DFT results

[PBEsol] half-Heusler HfPtGe (space group F-43m), +1% biaxial strain in the (110) plane: longitudinal speed of sound in a polycrystal = 4.338 km/s, transverse speed of sound in a polycrystal = 2.235 km/s, elastic Debye temperature = 278.1 K
[PBEsol] c-BP, (001)-plane biaxial strain: +3%: longitudinal speed of sound in a polycrystal = 10.95 km/s, transverse speed of sound in a polycrystal = 7.277 km/s, elastic Debye temperature = 1033 K [experiment: unstrained BP (F-43m): Debye temperature = 985 K]
[PET-OMAD-S (machine-learned potential)] ordered AlSb0.25P0.75 (space group P-43m): longitudinal speed of sound in a polycrystal = 6.370 km/s, transverse speed of sound in a polycrystal = 3.506 km/s, elastic Debye temperature = 412.8 K
[PET-MAD-S 1.6 (machine-learned potential)] L12 NbRh3: longitudinal speed of sound in a polycrystal = 6.023 km/s, transverse speed of sound in a polycrystal = 3.416 km/s, elastic Debye temperature = 464.2 K